Simulation summary

CdMgSSe in No. 156 by PBEsol (remark: without LO-TO splitting) -> highest phonon wavenumber at q = 0 (without LO–TO splitting) 331 cm^-1